{"formula": "Nb in place of Hf at the 180° domain wall on (100) in polar orthorhombic (Pca21) HfO2", "case": "with the tetragonal pattern kept and the polar layers in register, charge +1, defect at (0, 0, 0) of the non-polar parent's cell, one defect per 51 Å² of wall", "xc": "r²SCAN+rVV10", "shortest Nb bond length at the most stable site at the domain wall [Å]": 1.90, "QB(Nb), lowest-energy site at the wall [e]": 2.88, "shortest bond distance around Nb in the more stable domain [Å]": 1.90, "QTAIM (Bader) net charge of Nb in its favored domain [e]": 2.89}